[optB86b-vdW] CaSeO3 (calcium selenite) (space group P21/m): theoretical band gap = 3.31 eV
[r²SCAN] Li4BN2Cl (space group R-3m): volume = 12.9 Å³/atom
[PBEsol with the coupling to phonons] Rh2CaGe2 (space group I4/mmm): Sommerfeld coefficient γ = 4.12 mJ/(mol K²)
[phonons alone in PBEsol, at 300 K] Zn5Au (space group P-62m): mean free path of electrons at 300 K = 22.5 nm